Simulation summary

According to r²SCAN+U, grattarolaite (Fe3O3(PO4)) has a lowest q = 0 optical vibrational frequency among the two magnetically ordered states of 21 cm⁻¹ and a spin-phonon shift Δω_s-ph at q = 0 of 26 cm⁻¹.
At the r²SCAN+U level, tetragonal KCoO2 (P4/nmm) shows a lowest q = 0 optical vibrational frequency among the two magnetically ordered states of 102 cm⁻¹ and a spin-phonon shift Δω_s-ph at q = 0 of 10 cm⁻¹.
According to r²SCAN+U, ilmenite-type manganese metagermanate (R-3) has a lowest q = 0 optical vibrational frequency among the two magnetically ordered states of 160 cm⁻¹ and a spin-phonon shift Δω_s-ph at q = 0 of 16 cm⁻¹.
At the r²SCAN+U level, wurtzite cobaltous oxide shows a lowest q = 0 optical vibrational frequency among the two magnetically ordered states of 87 cm⁻¹ and a spin-phonon shift Δω_s-ph at q = 0 of 19 cm⁻¹.